DFT results

compound & symmetry & functional & result \\
\hline
Li2MnIrO6 & C2 & r2SCAN+U & size of the Ir NMR quadrupolar coupling C$_Q$ 137 MHz; highest zero-field quadrupole resonance frequency of the Ir nuclei 70.2 MHz \\
TaIrAl & I4mm, No. 107 & r²SCAN & size of the Ir NMR quadrupolar coupling C$_Q$ 45.5 MHz; highest zero-field quadrupole resonance frequency of the Ir nuclei 22.7 MHz \\
KHgCo$_2$Cl$_8$ & P$\bar{1}$, No. 2 & r2SCAN+U+rVV10 & size of the Hg NMR quadrupolar coupling C$_Q$ 80.1 MHz; highest zero-field quadrupole resonance frequency of the Hg nuclei 42.3 MHz \\
BaSrCa$_2$Pd & P4/mmm, No. 123 & r²SCAN & size of the Sr NMR quadrupolar coupling C$_Q$ 65.4 MHz; highest zero-field quadrupole resonance frequency of the Sr nuclei 10.9 MHz; Ca quadrupolar asymmetry parameter η$_Q$ 0.06 \\
Ti2Ni2Ir2GaAl & P-4m2 & r²SCAN & size of the Ir NMR quadrupolar coupling C$_Q$ 178 MHz; highest zero-field quadrupole resonance frequency of the Ir nuclei 90.1 MHz \\
Sr2IrPt3Sb4 & P-4m2 & r²SCAN & size of the Ir NMR quadrupolar coupling C$_Q$ 21.0 MHz; highest zero-field quadrupole resonance frequency of the Ir nuclei 10.5 MHz \\
RhIr$_2$InB & P4/mmm, No. 123 & r²SCAN & size of the B NMR quadrupolar coupling C$_Q$ 0.348 MHz; highest zero-field quadrupole resonance frequency of the B nuclei 0.174 MHz \\
K3NaOs2O9 & P63/mmc & r²SCAN & size of the Os NMR quadrupolar coupling C$_Q$ 251 MHz; highest zero-field quadrupole resonance frequency of the Os nuclei 144 MHz \\
NaHgPaCl$_6$ & P$\bar{3}$1c, No. 163 & r2SCAN+rVV10 & size of the Hg NMR quadrupolar coupling C$_Q$ 16.6 MHz; highest zero-field quadrupole resonance frequency of the Hg nuclei 8.31 MHz \\
Cs$_2$HgGeTe$_4$ & I$\bar{4}$2m, No. 121 & r2SCAN+rVV10 & size of the Hg NMR quadrupolar coupling C$_Q$ 89.6 MHz; highest zero-field quadrupole resonance frequency of the Hg nuclei 44.8 MHz \\
Y$_2$IrAuIn$_4$ & Amm2, No. 38 & r²SCAN & size of the Au NMR quadrupolar coupling C$_Q$ 181 MHz; highest zero-field quadrupole resonance frequency of the Au nuclei 94.9 MHz \\
Hf$_2$IrIn & P4/mmm, No. 123 & r²SCAN & size of the Ir NMR quadrupolar coupling C$_Q$ 440 MHz; highest zero-field quadrupole resonance frequency of the Ir nuclei 220 MHz \\
KHgF & P4/nmm & r2SCAN+rVV10 & size of the Hg NMR quadrupolar coupling C$_Q$ 29.6 MHz; highest zero-field quadrupole resonance frequency of the Hg nuclei 14.8 MHz \\
WMnIr$_2$ & I4/mmm, No. 139 & r²SCAN & size of the Ir NMR quadrupolar coupling C$_Q$ 54.0 MHz; highest zero-field quadrupole resonance frequency of the Ir nuclei 27.0 MHz \\
La$_2$Ir$_3$AuSn$_4$ & P$\bar{4}$m2, No. 115 & r²SCAN & size of the Au NMR quadrupolar coupling C$_Q$ 85.0 MHz; highest zero-field quadrupole resonance frequency of the Au nuclei 42.5 MHz \\
LaIr2Ga5 & Immm & r²SCAN & size of the Ir NMR quadrupolar coupling C$_Q$ 147 MHz; highest zero-field quadrupole resonance frequency of the Ir nuclei 73.4 MHz \\